DFT-r2SCAN predicts that the (110) face of monoclinic ordered NaCl₀.₈Br₀.₂ in C2/m (film 11.4 angstroms in thickness) has a conduction band minimum below the vacuum level of 1.57 eV.
DFT-r2SCAN gives the (100) face of orthorhombic ordered In₀.₄Ga₀.₆As₀.₆Sb₀.₄ in Imm2 (film 8.5 angstroms in thickness) a conduction band minimum below the vacuum level of 3.87 eV.
DFT-PBEsol gives a film with its surfaces parallel to the (110) planes of NiK₂O₂ (ca. 11 Å thick) a conduction band minimum below the vacuum level of 3.09 eV.
DFT-HSE06 predicts that the (112̄0) face of trigonal cobalt antimonate in P3̄1m (film 10.4 angstroms in thickness) (remark: not the ground state) has a conduction band minimum below the vacuum level of 5.77 eV.
DFT-r2SCAN gives the (100) face of orthorhombic ordered CdS₀.₆Te₀.₄ in Imm2 (film 6.5 angstroms in thickness) a conduction band minimum below the vacuum level of 3.81 eV.
HISS predicts that Sb replacing Pt (Sb_Pt) (next to 6 S) in a sheet of Pt₃SeS₅ (1/9 substitution) (remark: doubtful) has a conduction band minimum below the vacuum level of 4.32 eV.
PBEsol+D3 gives the (100) face of tetragonal AlHg₂AgSe₄ in I4̄2m (film 9.0 angstroms in thickness) a conduction band minimum below the vacuum level of 4.61 eV.
vdW-DF3-opt2 gives the (100) face of orthorhombic ordered Mg₀.₅Zn₀.₅Te in Pna2₁ (film 11.4 angstroms in thickness) a conduction band minimum below the vacuum level of 3.70 eV.
HSEsol predicts that the (010) surface of PbCd3Se2Te2 in Amm2 (15.1 Å film) has a conduction band minimum below the vacuum level of 3.61 eV.
DFT-HSE06 predicts that the (010) face of orthorhombic Ag₂K₂GeSe₄ in Fddd (film 10.2 angstroms in thickness) has a conduction band minimum below the vacuum level of 3.35 eV.
BEEF-vdW gives the (112̄0) face of rhombohedral NiSrH₆ in R3̄m (film 7.0 angstroms in thickness) a conduction band minimum below the vacuum level of 3.88 eV.
DFT-HSE06 predicts that the (010) surface of In5NP2As2 in Cm (4.1 Å film) has a conduction band minimum below the vacuum level of 3.40 eV.
r2SCAN+rVV10 predicts that the (112̄0) face of trigonal InCu₂LaO₄ in P3̄m1 (film 3.6 angstroms in thickness) has a conduction band minimum below the vacuum level of 2.90 eV.
vdW-DF-C09 gives the (111) face of cubic RuMg₂H₆ in Fm3̄m (film 11.4 angstroms in thickness) a conduction band minimum below the vacuum level of 2.21 eV.
r2SCAN+D3(BJ)-ATM+SOC predicts that the (11-20) surface of CaLa2ZrO6 in R-3 (11.9 Å film) has a conduction band minimum below the vacuum level of 1.52 eV.
DFT-r2SCAN gives the (010) face of monoclinic potassium ditungstate in P2₁/c (film 13.7 angstroms in thickness) a conduction band minimum below the vacuum level of 3.13 eV.
DFT-r2SCAN predicts that the (010) surface of BaZnO2 in Pna21 (11.0 Å film) has a conduction band minimum below the vacuum level of 1.22 eV.
DFT (LDA) predicts that the (101̄1) face of rhombohedral potassium calcium bromide in R3̄ (film 12.5 angstroms in thickness) has a conduction band minimum below the vacuum level of 2.50 eV.
DFT (LDA) predicts that the (010) face of orthorhombic GaAuSe₂ in Pna2₁ (film 4.3 angstroms in thickness) has a conduction band minimum below the vacuum level of 4.26 eV.
DFT-HSE06 predicts that the (100) face of tetragonal PtZr₂Si₂ in P4/mbm (film 6.3 angstroms in thickness) has a conduction band minimum below the vacuum level of 3.64 eV.
rVV10 predicts that a sheet of Te2O3F2 in P-1 (2 layers) has a conduction band minimum below the vacuum level of 4.32 eV.
DFT (LDA) gives the (100) surface of CdAs2 in P21/c (9.6 Å film) a conduction band minimum below the vacuum level of 3.90 eV.
r2SCAN+D3(BJ)-ATM gives the (100) face of tetragonal TaHfScO₆ in P4₂nm (film 4.8 angstroms in thickness) a conduction band minimum below the vacuum level of 3.52 eV.
DFT-HSE06 gives the (001) face of orthorhombic TlCO₂H in Pnna (film 11.7 angstroms in thickness) a conduction band minimum below the vacuum level of 2.80 eV.